Simulation summary

crystal	space group	system	functional	remark	result
Ti3PO2	P-3m1	-	WC	-	density of states N(E) averaged over approximately EF ± 0.2 eV 0.726 states/eV per atom
Rb2BaZn2S4	P1	-	PBEsol	doubtful	harmonic average of the effective mass of holes over crystal directions 0.767 m_0
MoIr2Co	Ama2	uniaxial strain ε = +3% along [100]	PET-OMat-S (machine-learned potential)	-	strain energy 16.26 meV per atom; uniaxial stress (tension positive) 12.46 GPa
UNCl	P4/nmm	+1% uniaxial strain along [001]	r2SCAN	-	max. atomic spin moment ms 1.979 Bohr magnetons